First-principles data

amorphous In-Ga-Zn-O (In:Ga:Zn = 1:3:6), Zn atom (neighbours O at 1.91, 1.94, 1.96 and 2.02 Å; nearest metal Zn at 2.91 Å; 3.95 Å from the defect) at interstitial H (charge 0; as H on metal; nearest metals Zn at 1.7 Å, Zn at 1.7 Å, Zn at 2.6 Å, Zn at 3.3 Å and Ga at 3.4 Å) by r2SCAN meta-GGA (remark: a learned potential made the glass; the structure isn't a minimum in HSE06; the isotropic part lacks core polarization; this form is never the stable one in HSE06) → A_iso(⁶⁷Zn) -16.4 MHz, principal value of A(⁶⁷Zn) with the smallest magnitude -12.7 MHz, ⁶⁷Zn HFC tensor principal value of intermediate magnitude -15.7 MHz, ⁶⁷Zn HFC tensor principal value of greatest magnitude -20.9 MHz